DFT results

PBEsol predicts that cubic PbCsBr$_{3}$ (+5.4% shear strain between [001] and [110]) has an average nearest-neighbor distance ⟨d$_{NN}$⟩ of 3.167 Å, a min. Cs–1NN distance of 4.077 Å and a longest center-to-vertex distance in the Cs coordination polyhedron of 4.236 Å.

PBEsol predicts that Ga$_{3}$PAsSb (P3m1, No. 156) (on the lattice of In3PAsSb) has an average nearest-neighbor distance ⟨d$_{NN}$⟩ of 2.596 Å and a mean bond length between the Ga site and its 4 nearest neighbours of 2.669 Å.

r²SCAN gives Pb$_{4}$GeSn$_{3}$ (P2, No. 3) (+2% uniaxial strain along [001], other dimensions held) an average nearest-neighbor distance ⟨d$_{NN}$⟩ of 2.825 Å, a min. Pb–1NN distance of 2.806 Å and a longest center-to-vertex distance in the Pb coordination polyhedron of 2.990 Å.

PBEsol predicts that Ti$_{3}$WC$_{4}$ (R-3m, No. 166) (+1.6% biaxial strain in the (10-10) plane, other dimensions held) has an average nearest-neighbor distance ⟨d$_{NN}$⟩ of 2.158 Å, a min. W–1NN distance of 2.165 Å and a longest center-to-vertex distance in the W coordination polyhedron of 2.179 Å.

PBE predicts that WC-type MoP (+3.6% uniaxial strain along [11-20], other dimensions held) has an average nearest-neighbor distance ⟨d$_{NN}$⟩ of 2.474 Å, a min. P–1NN distance of 2.474 Å and a longest center-to-vertex distance in the P coordination polyhedron of 2.493 Å.

PBEsol gives Cd$_{2}$HgS$_{2}$Se (P3m1, No. 156) (+4.5% shear strain between [0001] and [11-20]) an average nearest-neighbor distance ⟨d$_{NN}$⟩ of 2.553 Å, a min. S–1NN distance of 2.536 Å and a longest center-to-vertex distance in the S coordination polyhedron of 2.549 Å.

LDA predicts that a sheet of GeS has an average nearest-neighbor distance ⟨d$_{NN}$⟩ of 2.400 Å, an out-of-plane distance between the outermost atoms of 2.410 Å, a lattice parameter along the a axis of 3.546 Å, a b lattice parameter of 10.16 Å and a mean bond length between the S site and its 3 nearest neighbours of 2.419 Å.

PBEsol gives InLa$_{3}$ (P6$_{3}$/mmc, No. 194) (-3.6% biaxial strain in the (10-10) plane, other dimensions held) an average nearest-neighbor distance ⟨d$_{NN}$⟩ of 3.225 Å, a min. La–1NN distance of 3.188 Å and a longest center-to-vertex distance in the La coordination polyhedron of 3.773 Å.

r²SCAN gives Zr$_{2}$SrBaO$_{6}$ (Fm-3m, No. 225) (on the lattice of BaSrTi2O6) an average nearest-neighbor distance ⟨d$_{NN}$⟩ of 2.143 Å and a mean bond length between the Zr site and its 6 nearest neighbours of 1.979 Å.

PBE gives SnCu$_{4}$SiO$_{8}$ (P2/m, No. 10) (+3% biaxial strain in the (001) plane, other dimensions held) an average nearest-neighbor distance ⟨d$_{NN}$⟩ of 1.913 Å, a min. Sn–1NN distance of 2.072 Å and a longest center-to-vertex distance in the Sn coordination polyhedron of 2.196 Å.

PBEsol predicts that RuIr (P4/mmm, No. 123) (on the lattice of IrMn) has an average nearest-neighbor distance ⟨d$_{NN}$⟩ of 2.596 Å and a mean bond length between the Ru site and its 12 nearest neighbours of 2.618 Å.

PBE gives SnCs$_{2}$Br$_{3}$I$_{3}$ (Fmm2, No. 42) (+2.4% biaxial strain in the (100) plane, other dimensions held) an average nearest-neighbor distance ⟨d$_{NN}$⟩ of 3.079 Å, a min. Br–1NN distance of 2.670 Å and a longest center-to-vertex distance in the Br coordination polyhedron of 2.682 Å.

PBE gives Fe3Pt3Pd2Ni4 (Pmm2) (+2.25% shear strain between [010] and [100]) an average nearest-neighbor distance ⟨d$_{NN}$⟩ of 2.570 Å, a min. Fe–1NN distance of 2.482 Å and a longest center-to-vertex distance in the Fe coordination polyhedron of 2.774 Å.

PBE predicts that OsMoTa$_{2}$ (Fm-3m, No. 225) (+3% biaxial strain in the (001) plane, other dimensions held) has an average nearest-neighbor distance ⟨d$_{NN}$⟩ of 2.830 Å, a min. Mo–1NN distance of 2.830 Å and a longest center-to-vertex distance in the Mo coordination polyhedron of 2.830 Å.

rev-vdW-DF2 predicts that PbZnSSe (P-6m2) (on the lattice of SnZnSSe) has an average nearest-neighbor distance ⟨d$_{NN}$⟩ of 2.521 Å and a mean bond length between the Pb site and its 3 nearest neighbours of 2.783 Å.

PBE predicts that Ga2AlAs3 (I-4m2) (on the lattice of In2AlAs3) has an average nearest-neighbor distance ⟨d$_{NN}$⟩ of 2.608 Å and a mean bond length between the Ga site and its 4 nearest neighbours of 2.617 Å.

PBEsol predicts that a sheet of ZrMo2O8 (+1.6% uniaxial strain in its plane, at right angles to a shortest lattice vector) has an average nearest-neighbor distance ⟨d$_{NN}$⟩ of 1.782 Å, an out-of-plane distance between the outermost atoms of 6.883 Å, a min. Mo–1NN distance of 1.684 Å, a longest center-to-vertex distance in the Mo coordination polyhedron of 1.801 Å and an in-plane transverse strain of -0.523 %.

r²SCAN predicts that NiCo$_{2}$ (Cm, No. 8) (+3% uniaxial strain along [001], other dimensions held) has an average nearest-neighbor distance ⟨d$_{NN}$⟩ of 2.449 Å, a min. Co–1NN distance of 2.441 Å and a longest center-to-vertex distance in the Co coordination polyhedron of 2.528 Å.

PBEsol predicts that TiLaO$_{3}$ (P3m1, No. 156) (on the lattice of LaScO3) has an average nearest-neighbor distance ⟨d$_{NN}$⟩ of 2.159 Å and a mean bond length between the Ti site and its 4 nearest neighbours of 2.078 Å.

r²SCAN predicts that NbZrHf$_{2}$N$_{4}$ (Cmmm, No. 65) (-4.5% uniaxial strain along [001], other dimensions held) has an average nearest-neighbor distance ⟨d$_{NN}$⟩ of 2.204 Å, a min. N–1NN distance of 2.202 Å and a longest center-to-vertex distance in the N coordination polyhedron of 2.261 Å.

PBEsol gives a sheet of MoTaTe$_{4}$ an average nearest-neighbor distance ⟨d$_{NN}$⟩ of 2.729 Å, an out-of-plane distance between the outermost atoms of 3.802 Å, a lattice parameter along the a axis of 3.539 Å, a b lattice parameter of 6.125 Å and a mean bond length between the Ta site and its 6 nearest neighbours of 2.773 Å.

PBE+D3(BJ) predicts that BiSbS2 (P3m1) (+3.6% biaxial strain in the (0001) plane, other dimensions held) has an average nearest-neighbor distance ⟨d$_{NN}$⟩ of 2.824 Å, a min. S–1NN distance of 2.757 Å and a longest center-to-vertex distance in the S coordination polyhedron of 3.033 Å.

PBE gives Al$_{4}$As$_{3}$Sb (Cm, No. 8) (+1% biaxial strain in the (010) plane, other dimensions held) an average nearest-neighbor distance ⟨d$_{NN}$⟩ of 2.522 Å, a min. As–1NN distance of 2.483 Å and a longest center-to-vertex distance in the As coordination polyhedron of 2.546 Å.

PBEsol predicts that Co3NiSi4 (R3) (on the lattice of Co3PdSi4) has an average nearest-neighbor distance ⟨d$_{NN}$⟩ of 2.339 Å and a mean bond length between the Ni site and its 13 nearest neighbours of 2.574 Å.

PBE gives RuCuHg2 (P4/mmm) (on the lattice of CoCuHg2) an average nearest-neighbor distance ⟨d$_{NN}$⟩ of 2.754 Å and a mean bond length between the Ru site and its 14 nearest neighbours of 2.978 Å.

PBEsol predicts that CoMn (P4/mmm, No. 123) (-3% biaxial strain in the (110) plane, other dimensions held) has an average nearest-neighbor distance ⟨d$_{NN}$⟩ of 2.360 Å, a min. Co–1NN distance of 2.360 Å and a longest center-to-vertex distance in the Co coordination polyhedron of 2.396 Å.

PBE+D3(BJ) predicts that GaLiSSe (P3m1, No. 156) (+2% biaxial strain in the (0001) plane, other dimensions held) has an average nearest-neighbor distance ⟨d$_{NN}$⟩ of 2.415 Å, a min. Ga–1NN distance of 2.466 Å and a longest center-to-vertex distance in the Ga coordination polyhedron of 2.523 Å.

r2SCAN+D3(BJ) gives AuGaS2 (P3m1) (on the lattice of InGaS2) an average nearest-neighbor distance ⟨d$_{NN}$⟩ of 2.346 Å and a mean bond length between the Au site and its 4 nearest neighbours of 2.361 Å.

PBEsol gives AlLuO$_{3}$ (R3c, No. 161) (+1.6% biaxial strain in the (0001) plane, other dimensions held) an average nearest-neighbor distance ⟨d$_{NN}$⟩ of 1.962 Å and a min. Lu–1NN distance of 2.207 Å.

rev-vdW-DF2 gives ScBN$_{2}$ (P-6m2, No. 187) (on the lattice of AlBN2) an average nearest-neighbor distance ⟨d$_{NN}$⟩ of 1.659 Å and a mean bond length between the Sc site and its 3 nearest neighbours of 1.659 Å.

PBE predicts that a sheet of BiSbSe3 has an average nearest-neighbor distance ⟨d$_{NN}$⟩ of 2.821 Å, an out-of-plane distance between the outermost atoms of 6.988 Å, a lattice parameter along the a axis of 4.120 Å, a b lattice parameter of 7.182 Å and an average distance from the Se site to its first coordination shell of 2.962 Å.

rev-vdW-DF2 predicts that Sn4SSe2Te (Pm) (on the lattice of Ge4SSe2Te) has an average nearest-neighbor distance ⟨d$_{NN}$⟩ of 2.718 Å and a mean bond length between the Sn site and its 3 nearest neighbours of 2.767 Å.